LAK on r2SCAN geometries predicts that an O atom (bonded to 1 In and 2 Zn; 2.81 Å from the defect) at interstitial H (charge -1; as a hydroxyl; nearest metals Zn at 2.2 Å, In at 2.4 Å, In at 2.6 Å, Zn at 2.7 Å and Zn at 2.8 Å) in amorphous indium gallium zinc oxide with an atomic ratio of In:Ga:Zn = 2:1:3 (remark: such values missed their lab check; a learned potential made the glass; it may ionize in a larger cell; metals trap two of the electrons, and in HSE06 such forms are almost never as stable as charge +1) has a ¹⁷O NMR quadrupolar coupling parameter C_Q of 3.76 MHz.
HSE06 on r2SCAN geometries predicts that an O atom (bonded to 3 Ga at 1.85 to 1.91 Å) (the lower in coupling of 2 such) in a-Ga-Zn-O (cation ratio Ga:Zn = 5:1) (non-defective cell, melt-quench realization 6) (remark: such values missed their lab check; a learned potential made the glass) has a ¹⁷O NMR quadrupolar coupling parameter C_Q of 5.93 MHz.
HSE06 on r2SCAN geometries gives an O atom (bonded to 3 Ga; 2.69 Å from the defect) (the lower in coupling of 2 such) at an O vacancy (charge +2; the missing O was bonded to 3 Ga; nearest metals Ga at 1.9 Å, Ga at 2.4 Å, Ga at 2.7 Å, Ga at 3.0 Å and Ga at 3.2 Å) in Ga₂O₃ in the amorphous phase (remark: such values missed their lab check; a learned potential made the glass) a ¹⁷O NMR quadrupolar coupling parameter C_Q of 5.60 MHz.
HSE06 on r2SCAN geometries gives an O atom (bonded to 2 In and 2 Zn; 2.77 Å from the defect) at an O vacancy with two H 4.3 Å away (charge 0; as two H on metals; the missing O was bonded to 4 In; the metals nearest to the vacant site are In at 2.2 Å, In at 2.7 Å, In at 2.7 Å, In at 2.9 Å and Zn at 3.0 Å) in a-In-Zn-O (cation ratio In:Zn = 1:2) (remark: such values missed their lab check; a learned potential made the glass; includes a lasting rearrangement of the glass) a ¹⁷O NMR quadrupolar coupling parameter C_Q of 2.48 MHz.
r2SCAN predicts that an O atom (bonded to 3 Ga at 1.85 to 1.93 Å) (the lower in coupling of 2 such) in a-In-Ga-O (cation ratio In:Ga = 1:5) (non-defective cell, melt-quench realization 8) (remark: such values missed their lab check; a learned potential made the glass) has a ¹⁷O NMR quadrupolar coupling parameter C_Q of 5.27 MHz and an electric field gradient asymmetry parameter of 0.17.
r2SCAN predicts that an O atom (bonded to 1 In and 2 Zn; to 2 In and 2 Zn without the defect; 3.98 Å from the defect) at interstitial H (charge -1; as a hydroxyl; nearest metals Zn at 2.6 Å, Zn at 2.7 Å, In at 3.0 Å, Ga at 3.5 Å and In at 3.8 Å) in underdense amorphous InGaZnO₄ of density 4.75 g/cm³ (remark: such values missed their lab check; a learned potential made the glass; the structure isn't a minimum in HSE06; metals trap two of the electrons, and in HSE06 such forms are almost never as stable as charge +1; includes a lasting rearrangement of the glass) has a ¹⁷O NMR quadrupolar coupling parameter C_Q of -3.38 MHz and an electric field gradient asymmetry parameter of 0.58.
HSE06 on r2SCAN geometries gives an O atom (bonded to 1 In and 2 Ga at 1.86 to 2.24 Å) in amorphous In-Ga-Zn oxide (In:Ga:Zn = 2:3:1) (defect-free, quenched sample 3) (remark: such values missed their lab check; a learned potential made the glass) a ¹⁷O NMR quadrupolar coupling parameter C_Q of 5.18 MHz.
LAK on r2SCAN geometries gives an O atom (bonded to 2 Ga and 2 Zn; to 1 Ga and 2 Zn without the defect; 3.30 Å from the defect) at an O vacancy (charge 0; the missing O was bonded to 3 Ga; nearest metals Ga at 1.3 Å, Ga at 1.8 Å, Ga at 2.9 Å, Zn at 3.4 Å and Ga at 3.5 Å) in a-Ga-Zn-O (cation ratio Ga:Zn = 2:1) (remark: such values missed their lab check; a learned potential made the glass; includes a lasting rearrangement of the glass; the sign means little, as η is near 1) a ¹⁷O NMR quadrupolar coupling parameter C_Q of 1.47 MHz.
HSE06 on r2SCAN geometries gives an O atom (bonded to 4 Zn; to 5 Zn without the defect; 3.28 Å from the defect) at interstitial H (charge -1; as a hydroxyl; nearest metals Zn at 2.4 Å, Zn at 2.5 Å, Zn at 2.6 Å, Zn at 2.6 Å and Zn at 2.8 Å) in a-Ga-Zn-O (cation ratio Ga:Zn = 1:5) (remark: such values missed their lab check; a learned potential made the glass; it may ionize in a larger cell; metals trap two of the electrons, and in HSE06 such forms are almost never as stable as charge +1; includes a lasting rearrangement of the glass) a ¹⁷O NMR quadrupolar coupling parameter C_Q of -2.51 MHz.
r2SCAN predicts that an O atom (bonded to 1 In and 2 Ga at 1.88 to 2.14 Å) in amorphous In-Ga oxide (In:Ga = 2:1) (defect-free, quenched sample 7) (remark: such values missed their lab check; a learned potential made the glass) has a ¹⁷O NMR quadrupolar coupling parameter C_Q of 5.68 MHz and an electric field gradient asymmetry parameter of 0.62.
HSE06 on r2SCAN geometries gives an O atom (bonded to 2 Ga and 1 Zn at 1.83 to 1.94 Å) in amorphous indium gallium zinc oxide with an atomic ratio of In:Ga:Zn = 3:2:1 (non-defective cell, melt-quench realization 5) (remark: such values missed their lab check; a learned potential made the glass) a ¹⁷O NMR quadrupolar coupling parameter C_Q of 5.94 MHz.
LAK on r2SCAN geometries gives an O atom (bonded to 2 In, 1 Ga and 1 Zn; to 1 In, 1 Ga and 1 Zn without the defect; 2.83 Å from the defect) at an O vacancy holding one H (charge -1; as H on metal; the missing O was bonded to 2 In and 2 Zn; nearest metals Zn at 1.7 Å, In at 2.2 Å, Zn at 2.3 Å, In at 2.6 Å and Zn at 3.7 Å) in amorphous indium gallium zinc oxide with an atomic ratio of In:Ga:Zn = 3:1:1 (remark: such values missed their lab check; a learned potential made the glass; it may ionize in a larger cell; metals trap two of the electrons, and in HSE06 such forms are almost never as stable as charge +1) a ¹⁷O NMR quadrupolar coupling parameter C_Q of 1.38 MHz.
LAK on r2SCAN geometries predicts that an O atom (bonded to 2 Ga and 1 Zn; 2.90 Å from the defect) at an O vacancy (charge 0; the missing O was bonded to 2 Ga and 1 Zn; nearest metals Ga at 1.5 Å, Ga at 1.7 Å, Zn at 2.0 Å, Zn at 3.5 Å and Ga at 3.6 Å) in amorphous In-Ga-Zn oxide (In:Ga:Zn = 1:1:2) (remark: such values missed their lab check; a learned potential made the glass) has a ¹⁷O NMR quadrupolar coupling parameter C_Q of 4.76 MHz.
r2SCAN gives an O atom (bonded to 4 In at 2.07 to 2.49 Å) in In₂O₃ in the amorphous phase (non-defective cell, melt-quench realization 5) (remark: such values missed their lab check; a learned potential made the glass) a ¹⁷O NMR quadrupolar coupling parameter C_Q of -1.31 MHz and an electric field gradient asymmetry parameter of 0.73.
r2SCAN predicts that an O atom (bonded to 4 In at 2.05 to 2.20 Å) in a-In-Zn-O (cation ratio In:Zn = 5:1) (non-defective cell, melt-quench realization 5) (remark: such values missed their lab check; a learned potential made the glass) has a ¹⁷O NMR quadrupolar coupling parameter C_Q of 2.83 MHz and an electric field gradient asymmetry parameter of 0.55.
HSE06 on r2SCAN geometries gives an O atom (bonded to 2 In and 1 Ga; 3.94 Å from the defect) at interstitial H (charge +1; as a hydroxyl; nearest metals Ga at 2.2 Å, Zn at 2.4 Å, Ga at 2.7 Å, In at 2.8 Å and In at 2.9 Å) in amorphous indium gallium zinc oxide with an atomic ratio of In:Ga:Zn = 1:4:1 (remark: such values missed their lab check; a learned potential made the glass) a ¹⁷O NMR quadrupolar coupling parameter C_Q of 6.20 MHz.
r2SCAN predicts that an O atom (bonded to 1 In and 2 Ga; 3.57 Å from the defect) at an O vacancy (charge +2; the missing O was bonded to 1 In, 1 Ga and 1 Zn; nearest metals Zn at 2.4 Å, Ga at 2.8 Å, In at 2.9 Å, Ga at 3.1 Å and Ga at 3.2 Å) in amorphous indium gallium zinc oxide with an atomic ratio of In:Ga:Zn = 1:2:1 (remark: such values missed their lab check; a learned potential made the glass) has a ¹⁷O NMR quadrupolar coupling parameter C_Q of 4.51 MHz and an electric field gradient asymmetry parameter of 0.02.
LAK on r2SCAN geometries predicts that an O atom (bonded to 3 In and 1 Ga; 3.76 Å from the defect) at an O vacancy holding two H (charge 0; as two H on metals; the missing O was bonded to 2 Ga and 1 Zn; nearest metals Ga at 1.6 Å, Ga at 2.1 Å, Zn at 2.1 Å, Ga at 3.2 Å and In at 3.5 Å) in amorphous indium gallium zinc oxide with an atomic ratio of In:Ga:Zn = 10:1:1 (remark: such values missed their lab check; a learned potential made the glass; includes a lasting rearrangement of the glass; the sign means little, as η is near 1) has a ¹⁷O NMR quadrupolar coupling parameter C_Q of 2.27 MHz.
LAK on r2SCAN geometries gives an O atom (bonded to 3 In and 1 Zn; 3.85 Å from the defect) at interstitial H (charge -1; as H on metal; nearest metals Zn at 1.6 Å, In at 2.0 Å, In at 2.7 Å, Zn at 2.7 Å and Zn at 2.8 Å) in amorphous In-Zn oxide (In:Zn = 1:1) (remark: such values missed their lab check; a learned potential made the glass; usually not the lowest form at this charge; includes a lasting rearrangement of the glass) a ¹⁷O NMR quadrupolar coupling parameter C_Q of -2.19 MHz.
r2SCAN gives an O atom (bonded to 3 In; 3.32 Å from the defect) at an O vacancy with one H 4.3 Å away (charge -1; as H on metal; the missing O was bonded to 1 In and 2 Ga; the metals nearest to the vacant site are Ga at 1.6 Å, Ga at 1.7 Å, In at 1.8 Å, Ga at 2.7 Å and Ga at 4.2 Å) in a-In-Ga-O (cation ratio In:Ga = 1:1) (remark: such values missed their lab check; a learned potential made the glass; metals trap two of the electrons, and in HSE06 such forms are almost never as stable as charge +1) a ¹⁷O NMR quadrupolar coupling parameter C_Q of 4.64 MHz and an electric field gradient asymmetry parameter of 0.28.
r2SCAN predicts that an O atom (bonded to 2 Ga and 1 Zn; 2.98 Å from the defect) at an O vacancy holding two H (charge +2; as one H on metal and a hydroxyl; the missing O was bonded to 2 Ga and 1 Zn; nearest metals Ga at 1.9 Å, Ga at 1.9 Å, Ga at 3.5 Å, Zn at 3.8 Å and Ga at 3.8 Å) in a-Ga-Zn-O (cation ratio Ga:Zn = 1:1) (remark: such values missed their lab check; a learned potential made the glass; includes a lasting rearrangement of the glass) has a ¹⁷O NMR quadrupolar coupling parameter C_Q of 4.35 MHz and an electric field gradient asymmetry parameter of 0.81.
HSE06 on r2SCAN geometries gives an O atom (bonded to 3 In; 2.94 Å from the defect) at an O vacancy holding one H (charge -1; as H on metal; the missing O was bonded to 2 In and 1 Ga; nearest metals In at 1.8 Å, In at 1.8 Å, Ga at 2.1 Å, In at 3.1 Å and Ga at 3.2 Å) in amorphous In-Ga-Zn oxide (In:Ga:Zn = 4:2:3) (remark: such values missed their lab check; a learned potential made the glass; it may ionize in a larger cell; metals trap two of the electrons, and in HSE06 such forms are almost never as stable as charge +1) a ¹⁷O NMR quadrupolar coupling parameter C_Q of 5.32 MHz.
LAK on r2SCAN geometries predicts that an O atom (bonded to 2 In and 2 Zn; 3.33 Å from the defect) (the lower in coupling of 2 such) at an O vacancy (charge +2; the missing O was bonded to 2 In and 2 Zn; nearest metals In at 2.2 Å, Zn at 2.5 Å, Zn at 2.5 Å, Zn at 2.9 Å and Zn at 3.2 Å) in amorphous indium gallium zinc oxide with an atomic ratio of In:Ga:Zn = 5:1:6 (remark: such values missed their lab check; a learned potential made the glass; includes a lasting rearrangement of the glass) has a ¹⁷O NMR quadrupolar coupling parameter C_Q of -2.27 MHz.
LAK on r2SCAN geometries gives an O atom (bonded to 1 In and 3 Zn; 2.64 Å from the defect) at two interstitial H from a split H2 (charge 0; as one H on metal and a hydroxyl; the metals nearest to either H are Zn at 1.7 Å, In at 2.1 Å, In at 2.6 Å, In at 2.8 Å and In at 2.9 Å) in a-In-Zn-O (cation ratio In:Zn = 2:1) (remark: such values missed their lab check; a learned potential made the glass) a ¹⁷O NMR quadrupolar coupling parameter C_Q of -1.35 MHz.
r2SCAN predicts that an O atom (bonded to 4 In at 2.10 to 2.28 Å) in a-In-Ga-O (cation ratio In:Ga = 3:1) (non-defective cell, melt-quench realization 6) (remark: such values missed their lab check; a learned potential made the glass) has a ¹⁷O NMR quadrupolar coupling parameter C_Q of 2.73 MHz and an electric field gradient asymmetry parameter of 0.71.
HSE06 on r2SCAN geometries gives an O atom (bonded to 2 In and 2 Zn; 3.79 Å from the defect) at an O vacancy (charge +2; the missing O was bonded to 2 Ga and 1 Zn; nearest metals Ga at 1.8 Å, Zn at 1.9 Å, Ga at 2.7 Å, In at 3.1 Å and Zn at 3.1 Å) in amorphous In-Ga-Zn oxide (In:Ga:Zn = 1:3:6) (remark: such values missed their lab check; a learned potential made the glass) a ¹⁷O NMR quadrupolar coupling parameter C_Q of 3.51 MHz.
HSE06 on r2SCAN geometries gives an O atom (bonded to 2 In and 1 Ga at 1.93 to 2.16 Å) in a-In-Ga-O (cation ratio In:Ga = 1:2) (non-defective cell, melt-quench realization 6) (remark: such values missed their lab check; a learned potential made the glass) a ¹⁷O NMR quadrupolar coupling parameter C_Q of 3.76 MHz.
LAK on r2SCAN geometries gives an O atom (bonded to 1 Ga and 3 Zn; 2.68 Å from the defect) at an O vacancy holding one H (charge +1; as H on metal; the missing O was bonded to 4 Zn; nearest metals Zn at 1.7 Å, Zn at 2.0 Å, Zn at 2.2 Å, Zn at 2.7 Å and Zn at 3.2 Å) in a-Ga-Zn-O (cation ratio Ga:Zn = 1:2) (remark: such values missed their lab check; a learned potential made the glass) a ¹⁷O NMR quadrupolar coupling parameter C_Q of 2.01 MHz.
LAK on r2SCAN geometries predicts that an O atom (bonded to 2 In and 1 Zn; 3.09 Å from the defect) at an O vacancy with one H 3.7 Å away (charge -1; as H on metal; the missing O was bonded to 4 Zn; the metals nearest to the vacant site are Zn at 1.3 Å, Zn at 1.7 Å, Zn at 1.7 Å, Zn at 2.8 Å and In at 3.3 Å) in a-In-Zn-O (cation ratio In:Zn = 1:3) (remark: such values missed their lab check; a learned potential made the glass; it may ionize in a larger cell; metals trap two of the electrons, and in HSE06 such forms are almost never as stable as charge +1; includes a lasting rearrangement of the glass) has a ¹⁷O NMR quadrupolar coupling parameter C_Q of 3.56 MHz.